formula	space group	system	functional	remark	result
monoclinic W3Mo2S7Se3	Cm, no. 8	ultrathin sheet, 2-layer slab	r2SCAN	-	conduction-band effective mass 0.41 m0
TaV2W3	P4/mmm	Mo substituting for W (next to 8 V and 6 W), 1 in 12	HSE06	doubtful: it includes the strain energy of another functional's geometry	substitution energy E_sub -0.05 eV